Formula & System & Method & Remark & Result \\
\hline
interstitial H near the interface of HfO2/SiO2 on Si0.75Ge0.25(001) strained to Si & 1.0 Å into the Si0.75Ge0.25 from interface 1, the upper (001) face of Si0.75Ge0.25 against SiO2, bonded to 2 Si at charge +1, bonded to 1 Si at charge -1 & r²SCAN & one site in one model; shallow levels aren't counted; probably a metastable form; its depth differs with its charge & lowest-energy charge state with the Fermi level at the Si₀.₇₅Ge₀.₂₅ valence band edge 1 e; thermodynamically stable charge state at EF = E_CBM in Si₀.₇₅Ge₀.₂₅ -1 e \\
the gas-phase reaction InCl3 → InCl2 + Cl & - & ωB97M(2)//PBE0-D3(BJ) & not checked against measurements & bond strength as the dissociation enthalpy at T = 298 K 360.0 kJ/mol \\
Cl-for-O substitution in the amorphous Al₂O₃ layer of an Mo(110)-electrode stack & 1.8 angstrom from the electrode's outer atomic plane at interface no. 1, bonding partners 1 Al and 3 Mo, 8.9×10¹³ per square centimetre & HSE06 & one site in one model; includes another atom's leaving its site; includes a wider rearrangement of the stack; not checked against measurements & defect formation energy at the electrode Fermi level, referenced to Cl₂ and O₂ molecules 2.91 eV \\
bare monoclinic ZrO2(-111) & C atom (in C9H24HfN3; bonded to 2 H, N and C; one of 3 alike) of the adsorbed product of the step Hf(NEtMe)4 → Hf(NEtMe)3* + NEtMe*, coverage 0.75 per nm² & r²SCAN ΔSCF on r²SCAN+rVV10 geometries & its lab check passed, but had no case like this; the product may have lower forms & C 1s core-level binding energy (CLBE, from the surface's pre-adsorption vacuum level, aligned to one measured peak) 290.73 eV \\
SrTiO₃ (amorphous) & reaction Sr-O + H2O → Sr-OH + H-O of one molecule with one Sr-O bond, single 2.76 Å bond chosen for low ETS, 7 O around the attacked Sr, 2 Ti and 2 Sr around the leaving O, whose other bonds make 93°, 95° and 135° with this one & r²SCAN+rVV10 & this method missed its lab check on reaction energies; a learned potential made the glass; other bonds change too; the search is unsure in glasses with a metal; the attacked bond doesn't fully break & ΔGr (T = 25 °C, pi = 1 bar for every gas) -0.31 eV; ΔGr (T = 400 °C, pi = 1 bar for every gas) 0.29 eV; ΔGr (T = 900 °C, pi = 1 bar for every gas) 1.05 eV \\
short-circuited capacitor of tetragonal P4mm BaTiO₃(001) with Ru-terminated RuAl(001) electrodes & tFE = 17 cation layers, BaO-terminated, RuAl (CsCl type) strained to the FE lattice, sharp interfaces, single domain, layer index starting at the interface at the tail of P & r²SCAN+rVV10 & not checked against measurements; the electrode is strained by up to 5.9% & layer-projected DOS at the Fermi energy, cation layer 13 0.0016 per eV per cation; layer-projected DOS at the Fermi energy, cation layer 14 0.16 per eV per cation; layer-projected DOS at the Fermi energy, cation layer 15 0.0033 per eV per cation; layer-projected DOS at the Fermi energy, cation layer 16 0.33 per eV per cation; layer-projected DOS at the Fermi energy, cation layer 17 0.028 per eV per cation \\
vacuum-separated Hf₀.₅Zr₀.₅O₂ (111) slab containing 6 cation planes and constructed from the non-centrosymmetric orthorhombic structure (space group Pca2_1) & spontaneous polarization along c, Hf/Zr/Hf/Zr plane sequence, 1 OH⁻/45 Å² added to the + face, 1 H⁺/45 Å² to the − face & r²SCAN+rVV10 & not checked against measurements & mean distance from OH to its 2 neighboring cations at the surface with positive polarization charge 2.27 Å; mean q_Bader of OH bound to 2 cations (P+ surface) -0.69 e \\
monoclinic HfO₂ & hafnium-site osmium (Os_Hf), most stable geometry for each charge state & r²SCAN & the supercell may bias an open shell's anisotropy; not checked against measurements & biaxial strain coefficient of the formation energy ((001) plane, tensile strain positive) in charge state -1, Fermi energy at the valence-band maximum 10 meV/%; slope of defect formation energy vs. tensile strain, uniaxial stress along [100], charge -1, Fermi level at the valence band edge -56 meV/% \\
amorphous In-Zn-O with In:Zn = 2:1 & O atom (bonded to 3 In and 1 Zn; 3.26 Å from the defect) at an O vacancy holding one H (charge +1; as H on metal; the missing O was bonded to 4 In; nearest metals In at 2.1 Å, In at 2.2 Å, In at 2.6 Å, In at 3.0 Å and In at 3.5 Å) & HSE06 on r²SCAN geometries & such values missed their lab check; a learned potential made the glass; the sign means little, as η is near 1 & ¹⁷O NMR quadrupolar coupling parameter C_Q 3.50 MHz \\
clean W(110) & reaction HfCp(NMe2)3 → C11H22HfN3* + H* (by C-H scission; HfCp(NMe2)3 = (cyclopentadienyl)tris(dimethylamido)hafnium) at a full inhibitor layer of ethanol (bound by EtOH → C2H5O* + ½ H2; 6.7 per nm²), 10 Pa gas pressure, 1.48 nm² cell & transition-state theory on rev-vdW-DF2//r²SCAN+rVV10 & not checked against measurements; a product has no bond to the surface, and might desorb; an unconfirmed saddle; assumes that the H is carried off; with estimated vibrations & log10 of the site-normalised net rate (s⁻¹) at 150 °C, parallel reactions not considered -28.6; log10 of the site-normalised net rate (s⁻¹) at 250 °C, parallel reactions not considered -24.5; log10 of the site-normalised net rate (s⁻¹) at 350 °C, parallel reactions not considered -21.7 \\
amorphous In-Zn oxide (In:Zn = 1:3) & O atom (bonded to 1 In and 3 Zn; 3.61 Å from the defect) (the lower in coupling of 2 such) at an O vacancy holding two H (charge +2; as one H on metal and a hydroxyl; the missing O was bonded to 1 In and 3 Zn; nearest metals Zn at 2.0 Å, Zn at 2.3 Å, Zn at 2.4 Å, In at 2.4 Å and Zn at 3.2 Å) & LAK on r²SCAN geometries & such values missed their lab check; a learned potential made the glass & ¹⁷O NMR quadrupolar coupling parameter C_Q -2.26 MHz \\
gas-phase oxidative addition CoCp(CO) + CH4 → CoH(CH3)Cp(CO) & - & ωB97X-D3(BJ) & a species has a lower, rearranged form; a species is a high-lying singlet, not what would really form & C···H distance for the cleaved bond in the product 2.28 Å; Mayer bond order of the broken C-H bond in the product 0.05; newly formed Co–C bond distance in the product 1.97 Å; MBO of the newly formed Co–C bond in the product 0.95; newly formed Co–H bond distance in the product 1.44 Å; MBO of the newly formed Co–H bond in the product 0.81 \\
trimethyl(pyrrolidino)silane adsorbed on α-cristobalite SiO2(101) with 4.9 single silanols per nm² & molecular adsorption, coverage 0.61 nm⁻² & r²SCAN+rVV10 & - & net atoms-in-molecules (Bader) charge on the adsorbate 0.13 e; adsorption-induced change in vacuum level, ΔE_vac -0.56 eV \\
AlSb & aluminum-site magnesium (Mg_Al), N_defect = 1e20 cm^-3, charge state -1, free-carrier scattering omitted & r²SCAN + T-matrix and Boltzmann transport & this method missed its lab check on dopants that give free carriers & LTC at room temperature with the defect modelled solely by its mass difference ΔM 62.3 W/m·K \\
reaction RuCp2* + O* → Ru(Cp)* + cyclo[CH(O)CHCHCHCH]* on Ru(10-15) & - & optB88-vdW//rev-vdW-DF2 & this method puts whole depositions too far uphill & ΔEr (each adsorbed species calculated separately) -0.36 eV \\
Si adatom on Mo/Si-terminated A15 Mo3Si(100) & most stable termination, unreconstructed & GGA-PBEsol & not checked against measurements & effective formation energy with chemical potentials set by the stoichiometric bulk crystal at 300 °C 0.76 eV \\